Calculated properties

When a randomly mixed alloy of FeZr$_{0.5}$Sn$_{1.5}$ (space group No. 140) is calculated with r2SCAN, the mixing energy is -106.3 meV per atom, the enthalpic interaction parameter is -0.851 eV per shared site, the density is 8.11 g/cm3 and the relative excess volume V^E/V$_{Vegard}$ is -0.4 %. When the (201) surface of bixbyite In$_2$O$_3$ (space group No. 206) (top layer half a plane of O, then O (out of InO$_2$), In, InO (out of InO$_2$), half a plane of O and O) is calculated with r2SCAN, the surface relaxation Δz of the outer O atoms (relative to the slab center, outward positive) is -0.16 Å. When N vacancy in Tb3ONSe2 (space group C2/m) is calculated with r2SCAN with HSE06 band edges (remark: further charges may be stable), the number of unpaired electrons per defect of charge +3 is 0.00, the number of unpaired electrons per defect of charge +2 is 1 and the number of unpaired electrons per defect of charge +1 is 0.00. We ran r2SCAN on the (100) surface of TiVN$_2$ (space group No. 123) (top layer TiN, then VN) and found that its WF is 3.26 eV. We ran r2SCAN with HSE06 band edges on F on S's site in Cu2BeSnS4 (space group I-42m) (in the growth that favours it most) and found that its defect formation energy at the valence band maximum (q = -1) is 2.23 eV. When a cadmium monovacancy in Cd$_2$(SO$_4$)(OH)$_2$ (space group No. 15) is calculated with r2SCAN with HSE06 band edges, the transition level ε(-/2-) measured from the VBM is 2.58 eV and the transition level ε(-/2-) measured down from the CBM is 1.99 eV. We ran r2SCAN with HSE06 band edges on an oxygen monovacancy in orthorhombic PbZrO$_3$ (crystallographic site 4e, x/a = 0, y/b = 0, z/c = 0.3) (remark: further charges may be stable) and found that its transition level ε(2+/0) measured from the VBM is 2.77 eV, its transition level ε(2+/0) measured down from the CBM is 1.09 eV, its transition level ε(0/2-) measured from the VBM is 3.52 eV and its transition level ε(0/2-) measured down from the CBM is 0.34 eV. We ran r2SCAN with HSE06 band edges on Te on As's site in B6As (space group R-3m) (remark: further charges may be stable) and found that its PL band width W(300 K) for hole capture by the 0 state is 0.31 eV. We ran r2SCAN on a pair made of an oxygen monovacancy and an yttrium dopant on a hafnium site in HfZrO$_4$ (space group No. 7) (alloy with ordered site occupancy) and found that its transition level ε(+/0) measured from the VBM is 3.06 eV, its transition level ε(0/-) measured from the VBM is 3.55 eV and its transition level ε(-/3-) measured from the VBM is 4.47 eV. We ran r2SCAN on a dilute calcium dopant on a vanadium site in rock-salt VN and found that its solution energy at the solubility limit is 1.62 eV and its ΔV is 7.7 Å³ per solute atom. When a nitrogen monovacancy in luzonite-type InGa$_3$N$_4$ is calculated with HSE06, the transition level ε(3+/2+) measured from the VBM is 0.22 eV, the transition level ε(3+/2+) measured down from the CBM is 1.92 eV, the transition level ε(2+/+) measured from the VBM is 0.29 eV, the transition level ε(2+/+) measured down from the CBM is 1.85 eV, the transition level ε(+/0) measured from the VBM is 2.13 eV and the transition level ε(+/0) measured down from the CBM is 0.02 eV. We ran r2SCAN on the (110) surface of Ti$_2$Ni (space group No. 227) (top layer 0.5 Ni (out of Ti$_2$Ni), then Ti$_3$Ni$_2$) and found that its WF is 4.01 eV. We ran r2SCAN on the (001) surface of Mg$_9$InBi$_2$ (space group No. 123) (top layer 2 Mg, then MgBi) and found that its WF is 3.94 eV. We ran HSE06 on migration of the silicon interstitial in zinc-blende ZnTe (charge state 0) (remark: this method missed its lab check) and found that its 3D migration barrier is 0.63 eV. When a neutral yttrium monovacancy in Y$_3$Ru$_4$Si$_{12}$ (space group No. 64) (lattice site 4a (0 0 0), μ_Y at the Y-rich limit) is calculated with r2SCAN, the defect formation energy is 3.09 eV. We ran r2SCAN on a dilute Cr solute in hcp Hf (space group P63/mmc) (remark: it replaces Hf) and found that its solution energy relative to the elemental solute is 0.85 eV, its solution energy at the solubility limit is 0.85 eV, its ΔV is -6.1 Å³ per solute atom and its magnetic moment of the solute atom is 3.7 Bohr magnetons. We ran r2SCAN with HSE06 band edges on a magnesium-on-tin antisite in Mg$_2$SnGeN$_4$ (space group No. 31) and found that its transition level ε(-/2-) measured from the VBM is 1.59 eV and its transition level ε(-/2-) measured down from the CBM is 1.14 eV. When a molybdenum monovacancy in Cu$_2$MoSe$_4$ (space group No. 111) is calculated with r2SCAN+rVV10 with HSE06 band edges, the number of unpaired electrons per defect of charge -1 is 1. We ran r2SCAN+rVV10 on stannite Cu$_2$ZnSiTe$_4$ and found that its cell volume per atom is 26.2 Å³/atom. We ran r2SCAN on a (111)-oriented surface of CoFeGe4 (space group Cmmm, orthorhombic) (terminated by 2 Ge, with FeCo beneath) and found that its azimuthally averaged tensile surface stress is -0.9 N/m. When the (110) surface of AgSc(SO$_4$)$_2$ (space group No. 12) (top layer O, then S and O) is calculated with r2SCAN, the filled surface-state level above E$_v$ is 0.42 eV and the azimuthally averaged tensile surface stress is 0.1 N/m. We ran r2SCAN on Be$_2$SeS (space group No. 122) and found that its E$_f$ is -1.07 eV atom⁻¹. We ran r2SCAN on the (100) surface of GdVO4 (space group I41/amd) (ending in O over GdVO2, from the bulk band edges) and found that its CBM depth below vacuum is 4.54 eV. We ran r2SCAN+rVV10 on HgBiSb (space group No. 107) and found that its layer height h from lowest to highest nucleus is 6.26 Å, its relaxation strain of the exfoliated layer is -0.4 %, its repeat distance per layer in the bulk is 9.07 Å and its shortest interatomic distance between layers is 3.63 Å. When a native zirconium interstitial in K$_2$Zr(BO$_3$)$_2$ (space group No. 166) is calculated with HSE06 (remark: further charges may be stable), the transition level ε(+/0) measured from the VBM is 4.86 eV and the transition level ε(+/0) measured down from the CBM is 0.44 eV. When Zn on Mg's site in Mg3P2 (space group Ia-3) (in the growth that favours it most) is calculated with r2SCAN with HSE06 band edges, the defect formation energy E^f for a mid-gap Fermi level is 0.24 eV. When a fluorine dopant on a tellurium site in BaPdTe (space group No. 109) (growth conditions most conducive to defect formation) is calculated with r2SCAN+rVV10 with HSE06 band edges, the defect formation energy E^f for a mid-gap Fermi level is 2.73 eV. We ran r2SCAN on the (110) surface of tetragonal Fe2B (space group I4/mcm) (ending in Fe over 2 B) and found that its WF is 3.90 eV. Experimentally, Fe2B (I4/mcm) has a work function of 3.3 eV. When the (0001) surface of SmZnSn (space group No. 194) (top layer Sm, then Zn and, on the other side, top layer Zn, then Sn) is calculated with r2SCAN, the mean surface energy γ is 1.36 J/m² and the mean direction-averaged surface stress (tensile positive) is -0.2 N/m. When the (001) surface of YPtZn (space group No. 62) (top layer Y, then Pt) is calculated with r2SCAN, the surface energy per unit area is 1.48 J/m². When the (100) surface of alpha-P3N5 (space group C2/c) (ending in PN2 over PN, PN2 and N) is calculated with r2SCAN, the surface relaxation Δz of the outer P atoms (relative to the slab center, outward positive) is -0.41 Å. We ran r2SCAN with HSE06 band edges on V on Hf's site in KHfS2F (space group P21/m) and found that its PL band width W(300 K) for hole capture by the -1 state is 0.46 eV.